Computed values

With PBEsol on r2SCAN+rVV10 geometries, we obtain for anatase TiO2 with 2 La for Ti and 1 O vacancy in 16 formula units (lowest arrangement found, stress-free, space group P1, the ideal anatase cell's axes a ≤ b) (remark: not checked against measurements; the anatase cell is partly reconstructed; functionals give different space groups) a mean Born effective charge of O along a of -3.11 e, a mean Born effective charge of O along b of -2.88 e and a mean Born effective charge of O along c of -2.70 e.
Calculations on a suspended (100)-oriented film, 1.16 nm in thickness, of cubic iridium (Ir) in Fm-3m, #225 (6 atomic layers, with 6.7 F atoms/nm² adsorbed in an ordered layer on the top face) with r²SCAN (remark: not checked against measurements) yield an adsorption energy per F atom (against ½ F2, negative if bound, without zero-point energy) of -2.82 eV.